Calculations on the (10-11) surface of CaMg2P2O8 (P-3) (3.8 Å film) with HSE06 hybrid DFT yield an average nearest-neighbour interatomic distance of 1.673 Å, a film thickness (nucleus to nucleus) of 2.050 Å and a shortest interatomic distance of 1.517 Å.